1. GaAs, complex formed by sulfur replacing arsenic and silicon replacing arsenic, charge 0, atom: S with 4 Ga at 2.46 to 2.54 Å, part of the defect: PBEsol ΔSCF on r2SCAN geometries (remark: such values missed their lab check, which had only other elements; one k-point can split like atoms by about 0.3 eV) S 2p binding energy minus that of sulfur substituting for arsenic in charge state +1 -0.26 eV
2. hydroxylated monoclinic ZrO2(001) surface (7.5 bridging OH/nm²), C atom (in C6H17HfN2O; bonded to 3 H and N; one of 2 alike) of the adsorbed product of the step O-Hf(NEtMe)3* + H2O → O-Hf(NEtMe)2(OH)* + HNEtMe (earlier: Hf(NEtMe)4 binds at O-H and loses NEtMe as HNEtMe), coverage = 0.93/nm2: r2SCAN on r2SCAN+rVV10 geometries (remark: the product may have lower forms) initial-state Bader charge of C (no core hole) 0.36 e, Bader charge of C with the core hole (hole charge included) -0.77 e, Bader electron gain ΔN of the adsorbate in response to core ionization (overestimates the transferred charge) 0.13, max–min spread in initial-state C 1s chemical shifts among like atoms 0.24 eV
3. a-Ga-Zn-O (cation ratio Ga:Zn = 2:1), O atom (neighbours Ga at 1.87 Å (which has 5 O), Zn at 1.87 Å (3 O), Zn at 1.93 Å (4 O)), pristine, quenched model 2, 1 eV broadening, energies calibrated against the measured ZnO peak: r2SCAN with a full core hole (remark: such values missed their lab check; a learned potential made the glass) oxygen K-edge XAS onset (0.25 Mb cross-section threshold) 531.85 eV, O K-edge XAS centroid (528–548 eV) 538.89 eV, position of the 1st of 3 absorption peaks at the O K edge 534.4 eV, O K-edge absorption peak energy (2nd of 3 peaks) 536.8 eV, position of the 3rd of 3 oxygen K-edge X-ray absorption peaks 541.1 eV
4. hydroxylated m-HfO2(-111) (2.3 terminal OH and 2.3 μ-OH per nm²), band of the bend of OH bonded to Al and Hf (mixed with the Al-C stretch of CH3 bonded to Al and Hf; the lower in wavenumber of 2 such; one mode per cell) at the reacting site after the step O-H* + AlMe3 → O-AlMe2* + CH4, cell covering 1.3 square nanometres: rev-vdW-DF2 (remark: such values missed their lab check in r2SCAN+rVV10; the product may have lower forms) band position (harmonic approximation) 539 1/cm
5. bare Al(111), ordered monolayer of the phosphonic acid C6H6F9O3P (R-PO(OH)2 → RPO3H* + ½ H2, R = 1H,1H,2H,2H-perfluorohexyl): rev-vdW-DF2 (remark: this kind of calculation missed its lab check) surface density that minimises the energy per adsorbed molecule (2.42, 2.9 and 3.63 compared) 3.63 molecules/nm²
6. amorphous In-Ga-Zn oxide (In:Ga:Zn = 1:4:1), O atom (bonded to 1 In, 1 Ga and 2 Zn; 3.33 Å from the defect) at an O vacancy (charge 0; the missing O was bonded to 1 In, 1 Ga and 1 Zn; nearest metals In at 2.3 Å, Zn at 2.3 Å, Ga at 2.6 Å, Ga at 2.6 Å and Zn at 3.2 Å): r2SCAN (remark: such values missed their lab check; a learned potential made the glass; it may ionize in a larger cell; includes a lasting rearrangement of the glass) ¹⁷O quadrupolar coupling constant C_Q 2.37 MHz, quadrupolar asymmetry 0.25
7. CH2 adsorbed on Ir(211) precovered with 8.2 CH3 per nm², 1.09 nm² cell: rev-vdW-DF2 (remark: this method missed its lab check on clean surfaces; the layer rearranges into a higher form than its reference, and a lower one may exist) E_f (vs. CH4(g), H2(g)) 1.30 eV, ΔE_ads relative to the clean surface (positive = weaker adsorption) 1.23 eV
8. Mo (Im-3m), I bound to a monovacancy, iodine uptake from gaseous I2 at a site bordered by 14 Mo, counting the cost of creating the vacancy: RPBE on rescaled r2SCAN geometries (remark: not checked against measurements) heat of solution without zero-point correction 3.66 eV, solution energy including r2SCAN zero-point energy 3.68 eV
9. a-In-Zn-O (cation ratio In:Zn = 1:5), Zn atom (bonded to 5 O; 3.92 Å from the defect) at an O vacancy holding two H (charge 0; as two H on metals; the missing O was bonded to 2 In and 2 Zn; nearest metals Zn at 1.9 Å, In at 2.2 Å, In at 2.5 Å, Zn at 2.7 Å and Zn at 3.6 Å): r2SCAN (remark: such values missed their lab check; a learned potential made the glass) ⁶⁷Zn NQCC (C_Q) 7.4 MHz, quadrupolar asymmetry 0.53
10. CF2 on GaN(0001) with one in four top Ga atoms left bare and the other three H-capped, undissociated, 0.95 molecules/nm²: ωB97M-V//r2SCAN+rVV10 (remark: not checked against measurements; the slab has an unscreened polarization field; at best metastable, as a reacted form is lower in r2SCAN+rVV10) adsorption energy E_ads (negative = exothermic) -1.17 eV
11. adsorbate-free Si(100) with buckled Si-Si dimers in a p(2×2) arrangement, C atom (bonded to 3 H and N; one of 4 alike) of intact adsorbed Hf(NEtMe)4, coverage = 0.42/nm2: r2SCAN ΔSCF on r2SCAN+rVV10 geometries (remark: not checked against measurements) C 1s CLS referenced to C bonded to 3 H and N in free Hf(NMeEt)4, average of 4 like atoms 0.10 eV, initial-state C 1s chemical shift relative to C bonded to 3 H and N in gaseous Hf(NEtMe)4, averaged over 4 such sites 1.23 eV, screening contribution to the C 1s CLS relative to gas-phase TEMAHf (C bonded to 3 H and N, averaged over 4 such atoms) -1.13 eV
12. 4H-SiC, iridium replacing silicon, 4H polytype, charge -1, spin 1, on the hexagonal site of Si, about Cs symmetry, nucleus: Si with 4 C at 1.85 to 1.90 Å, 3.11 Å from the atom with the most spin, mean of 2 alike: r2SCAN on HSE06 geometries (remark: the ground state is unsure) spin-up minus spin-down electron count in the atom's Voronoi cell 0.040 electrons